Simulation summary

crystal & functional & remark & result \\
\hline
interface between Ag(001) and rock salt-type KBr(001) & r2SCAN+rVV10 & this method failed a lab check: a work of adhesion's change between two substrates & W_sep 0.39 J m-2; work of adhesion (lesser of the work of separation and twice the metal surface energy) 0.39 J m-2; Young–Dupré contact angle 135 ° \\
Pm-3m FeNi3(100) on R-3c AlF3(01-12) & r2SCAN+rVV10 & this method failed a lab check: work of separation & W_sep 0.55 J m-2 \\
interface between Sn(100) and Ti-terminated aluminium diboride-type TiB₂(0001) & r2SCAN+rVV10 & - & W_sep 3.54 J m-2; work of adhesion (lesser of the work of separation and twice the metal surface energy) 1.19 J m-2; Young–Dupré contact angle 0 °; metal–substrate distance 2.31 Å \\
film of rhombohedral Bi(0001) on orthorhombic MoO₃(100) & r2SCAN+rVV10 & this method failed a lab check: work of separation & W_sep 0.50 J m-2 \\